DFT results

1. K2MgCrF6 (I4/mmm), at 10 GPa: PBE calculated energy gap 0.72 eV
2. Ga6InAs3Sb4 (R3m): PET-OMat-S (machine-learned potential) mean atomic volume 28.3 Å^3/atom
3. ordered Sc0.8Ga0.2N (C2/m): PBEsol electron effective mass m* 0.29 m_0
4. Ir2PtNiGe4 (Pm): PET-OMat-S (machine-learned potential) softest optical mode frequency at q = 0 (negative if unstable) 71.30 cm⁻¹